Within HISS, cubic MgZrF$_{6}$ is found to have a calculated band gap of 10.3 eV.

Ru3As2 in P-3m1 was studied in optB86b-vdW, where its energy of formation equals 0.0 eV per atom.